Computed values

SnPtSSe$_{3}$ (P3m1), neutral Sn-site vacancy (V$_{Sn}$), 24-atom simulation cell by PBE -> electronic DOS in a window of about ±0.4 eV centered on the Fermi energy 0.467 states/eV per atom